First-principles data

[DFT (LDA)] Gd-Ta co-doped m-Hf0.5Zr0.5O2 (P21/c), 12.5 cat% Gd and 12.5 cat% Ta, zero pressure, one Hf12Zr12Gd4Ta4O64 SQS (remark: not checked against measurements): minimum pseudocubic lattice parameter = 5.084 Å, pseudocubic lattice parameter b_pc, with a_pc ≤ b_pc ≤ c_pc = 5.196 Å, largest of the three pseudocubic cell lengths = 5.230 Å
[DFT (r2SCAN)] La-doped m-ZrO2 (P21/c), 6.25 cat% La, with 1.56% compensating O vacancies, polar-phase (001) in-plane lattice, ε_∥ = 0%, this phase in its lowest-energy epitaxial orientation, single quasirandom Zr30La2O63 supercell (remark: not checked against measurements): minimum pseudocubic lattice parameter = 5.099 Å, pseudocubic lattice parameter b_pc, with a_pc ≤ b_pc ≤ c_pc = 5.317 Å, largest of the three pseudocubic cell lengths = 5.328 Å
[DFT (LDA)] antipolar orthorhombic (Pbca) HfO2 with Al on 3.12% of the cation sites and Ta on 3.12% of the cation sites, stress-free, one quasi-random Hf30AlTaO64 cell (remark: not checked against measurements): minimum pseudocubic lattice parameter = 4.937 Å, pseudocubic lattice parameter b_pc, with a_pc ≤ b_pc ≤ c_pc = 4.989 Å, largest of the three pseudocubic cell lengths = 5.159 Å
[DFT (LDA)] ZrO2 in the tetragonal P42/nmc structure with Dy replacing 18.8% of the cations, charge-balanced by vacancies on 4.69% of the O sites, zero pressure, one Zr26Dy6O61 SQS (remark: not checked against measurements; nearer to cubic than to tetragonal): minimum pseudocubic lattice parameter = 5.085 Å, pseudocubic lattice parameter b_pc, with a_pc ≤ b_pc ≤ c_pc = 5.089 Å, largest of the three pseudocubic cell lengths = 5.090 Å
[DFT (r2SCAN)] tetragonal (P42/nmc) HfO2 with N on 3.12% of the anion sites and F on 3.12% of the anion sites, no external stress, supercell composition Hf32O60N2F2 (remark: not checked against measurements; the tetragonal cell is distorted, and is tetragonal only on average): minimum pseudocubic lattice parameter = 5.068 Å, pseudocubic lattice parameter b_pc, with a_pc ≤ b_pc ≤ c_pc = 5.097 Å, largest of the three pseudocubic cell lengths = 5.211 Å
[DFT (r2SCAN)] polar orthorhombic HfO2 (space group 29) with cation-site Ca at 3.12% and compensating O vacancies on 1.56% of the O sublattice, polar-phase (001) in-plane lattice, ε_∥ = 0%, this phase in its lowest-energy epitaxial orientation, single quasirandom Hf31CaO63 supercell (remark: not checked against measurements): minimum pseudocubic lattice parameter = 5.034 Å, pseudocubic lattice parameter b_pc, with a_pc ≤ b_pc ≤ c_pc = 5.078 Å, largest of the three pseudocubic cell lengths = 5.251 Å
[DFT (r2SCAN)] Sr-Ta co-doped m-ZrO2 (P21/c), 3.12 cat% Sr and 6.25 cat% Ta, zero pressure, one Zr29Ta2SrO64 SQS (remark: not checked against measurements): minimum pseudocubic lattice parameter = 5.157 Å, pseudocubic lattice parameter b_pc, with a_pc ≤ b_pc ≤ c_pc = 5.233 Å, largest of the three pseudocubic cell lengths = 5.329 Å
[DFT (LDA)] indium and niobium co-doped tetragonal-phase ZrO2 (P42/nmc), at 12.5% and 12.5% of cation sites, respectively, zero pressure, one Zr24In4Nb4O64 SQS (remark: not checked against measurements): minimum pseudocubic lattice parameter = 5.030 Å, pseudocubic lattice parameter b_pc, with a_pc ≤ b_pc ≤ c_pc = 5.035 Å, largest of the three pseudocubic cell lengths = 5.153 Å
[r2SCAN+rVV10] Al-Nb co-doped Pbcn HfO2 (6.25 cat.% Al, 6.25 cat.% Nb), zero pressure, one Hf28Al2Nb2O64 SQS (remark: not checked against measurements): minimum pseudocubic lattice parameter = 4.869 Å, pseudocubic lattice parameter b_pc, with a_pc ≤ b_pc ≤ c_pc = 5.159 Å, largest of the three pseudocubic cell lengths = 5.669 Å
[DFT (r2SCAN)] Sm:Hf0.5Zr0.5O2 in the antipolar Pbca phase, 18.8 cation% Sm, with compensating V_O on 4.69% of O sites, zero pressure, one Hf13Zr13Sm6O61 SQS (remark: not checked against measurements; the antipolar phase is strongly distorted): minimum pseudocubic lattice parameter = 5.134 Å, pseudocubic lattice parameter b_pc, with a_pc ≤ b_pc ≤ c_pc = 5.178 Å, largest of the three pseudocubic cell lengths = 5.261 Å
[DFT (r2SCAN)] Yb-doped m-Hf0.5Zr0.5O2 (P21/c), 12.5 cat% Yb, with 3.12% compensating O vacancies, zero pressure, one Hf14Zr14Yb4O62 SQS (remark: not checked against measurements): minimum pseudocubic lattice parameter = 5.185 Å, pseudocubic lattice parameter b_pc, with a_pc ≤ b_pc ≤ c_pc = 5.208 Å, largest of the three pseudocubic cell lengths = 5.344 Å
[r2SCAN+rVV10] Ba-doped m-ZrO2 (P21/c), 9.38 cat% Ba, with 4.69% compensating O vacancies, zero pressure, one Zr29Ba3O61 SQS (remark: not checked against measurements): minimum pseudocubic lattice parameter = 5.152 Å, pseudocubic lattice parameter b_pc, with a_pc ≤ b_pc ≤ c_pc = 5.301 Å, largest of the three pseudocubic cell lengths = 5.339 Å
[DFT (LDA)] HfO2 in the tetragonal P42/nmc structure with Eu replacing 6.25% of the cations, charge-balanced by vacancies on 1.56% of the O sites, zero pressure, one Hf30Eu2O63 SQS (remark: not checked against measurements; the tetragonal cell is distorted, and is tetragonal only on average): minimum pseudocubic lattice parameter = 5.042 Å, pseudocubic lattice parameter b_pc, with a_pc ≤ b_pc ≤ c_pc = 5.050 Å, largest of the three pseudocubic cell lengths = 5.091 Å
[hybrid DFT (HSE06)] HfO2 in the tetragonal P42/nmc structure with Yb replacing 6.25% of the cations, charge-balanced by vacancies on 1.56% of the O sites, zero pressure, one Hf30Yb2O63 SQS (remark: not checked against measurements; the tetragonal cell is distorted, and is tetragonal only on average): minimum pseudocubic lattice parameter = 5.077 Å, pseudocubic lattice parameter b_pc, with a_pc ≤ b_pc ≤ c_pc = 5.098 Å, largest of the three pseudocubic cell lengths = 5.175 Å
[DFT (PBEsol)] Hf0.5Zr0.5O2 in the tetragonal P42/nmc structure with Ba replacing 3.12% of the cations, charge-balanced by vacancies on 1.56% of the O sites, polar-phase (111) in-plane lattice, ε_∥ = -1%, this phase in its lowest-energy epitaxial orientation, single quasirandom Zr16Hf15BaO63 supercell (remark: not checked against measurements; the tetragonal cell is distorted, and is tetragonal only on average): minimum pseudocubic lattice parameter = 5.096 Å, pseudocubic lattice parameter b_pc, with a_pc ≤ b_pc ≤ c_pc = 5.114 Å, largest of the three pseudocubic cell lengths = 5.141 Å
[DFT (r2SCAN)] tetragonal (P42/nmc) Hf0.5Zr0.5O2 with Gd on 12.5% of the cation sites and compensating vacancies on 3.12% of the O sites, stress-free, one quasi-random Hf14Zr14Gd4O62 cell (remark: not checked against measurements; the tetragonal cell is distorted, and is tetragonal only on average; nearer to cubic than to tetragonal): minimum pseudocubic lattice parameter = 5.136 Å, pseudocubic lattice parameter b_pc, with a_pc ≤ b_pc ≤ c_pc = 5.150 Å, largest of the three pseudocubic cell lengths = 5.155 Å
[DFT (LDA)] orthorhombic Pbca (antipolar) Hf0.5Zr0.5O2 doped with Nb at a 12.5% cation-site fraction, charge balanced by cation vacancies at a 3.12% cation-site fraction, zero pressure, one Zr14Hf13Nb4O64 SQS (remark: not checked against measurements): minimum pseudocubic lattice parameter = 4.941 Å, pseudocubic lattice parameter b_pc, with a_pc ≤ b_pc ≤ c_pc = 5.003 Å, largest of the three pseudocubic cell lengths = 5.186 Å
[r2SCAN+rVV10] antipolar o-Hf0.5Zr0.5O2 (Pbca), polar-phase (111) in-plane lattice, ε_∥ = 0%, this phase in its lowest-energy epitaxial orientation, single quasirandom Hf16Zr16O64 supercell (remark: not checked against measurements): minimum pseudocubic lattice parameter = 5.023 Å, pseudocubic lattice parameter b_pc, with a_pc ≤ b_pc ≤ c_pc = 5.066 Å, largest of the three pseudocubic cell lengths = 5.243 Å
[DFT (r2SCAN)] Er:ZrO2 in the antipolar Pbca phase, 18.8 cation% Er, with compensating V_O on 4.69% of O sites, zero pressure, one Zr26Er6O61 SQS (remark: not checked against measurements; the antipolar phase is strongly distorted; a more distorted form of the stress-free antipolar phase is lower): minimum pseudocubic lattice parameter = 5.109 Å, pseudocubic lattice parameter b_pc, with a_pc ≤ b_pc ≤ c_pc = 5.169 Å, largest of the three pseudocubic cell lengths = 5.263 Å
[r2SCAN+rVV10] La:Hf0.5Zr0.5O2 in the antipolar Pbca phase, 6.25 cation% La, with compensating V_O on 1.56% of O sites, polar-phase (001) in-plane lattice, ε_∥ = 0%, this phase in its lowest-energy epitaxial orientation, single quasirandom Hf15Zr15La2O63 supercell (remark: not checked against measurements): minimum pseudocubic lattice parameter = 5.066 Å, pseudocubic lattice parameter b_pc, with a_pc ≤ b_pc ≤ c_pc = 5.097 Å, largest of the three pseudocubic cell lengths = 5.281 Å
[r2SCAN+rVV10] Cr:ZrO2 in the antipolar Pbca phase, 12.5 cation% Cr, with compensating V_O on 3.12% of O sites, zero pressure, one Zr28Cr4O62 SQS (remark: not checked against measurements): minimum pseudocubic lattice parameter = 5.026 Å, pseudocubic lattice parameter b_pc, with a_pc ≤ b_pc ≤ c_pc = 5.047 Å, largest of the three pseudocubic cell lengths = 5.208 Å
[r2SCAN+rVV10] monoclinic (P21/c) Hf0.5Zr0.5O2 with Ga on 12.5% of the cation sites and compensating vacancies on 3.12% of the O sites, clamped to the polar phase's (001) plane at -2% biaxial strain, in its own lowest orientation, one quasi-random Hf14Zr14Ga4O62 cell (remark: not checked against measurements): minimum pseudocubic lattice parameter = 4.915 Å, pseudocubic lattice parameter b_pc, with a_pc ≤ b_pc ≤ c_pc = 5.146 Å, largest of the three pseudocubic cell lengths = 5.343 Å
[DFT (LDA)] orthorhombic antipolar HfO2 (space group No. 61, Pbca) containing aluminum on 6.25% and tantalum on 6.25% of its cation sites, zero pressure, one Hf28Al2Ta2O64 SQS (remark: not checked against measurements): minimum pseudocubic lattice parameter = 4.918 Å, pseudocubic lattice parameter b_pc, with a_pc ≤ b_pc ≤ c_pc = 4.977 Å, largest of the three pseudocubic cell lengths = 5.147 Å
[DFT (r2SCAN)] P21/c monoclinic ZrO2 with cation-site Sc (12.5%) and anion-site F (6.25%), zero pressure, one Zr28Sc4O60F4 SQS (remark: not checked against measurements): minimum pseudocubic lattice parameter = 5.162 Å, pseudocubic lattice parameter b_pc, with a_pc ≤ b_pc ≤ c_pc = 5.202 Å, largest of the three pseudocubic cell lengths = 5.337 Å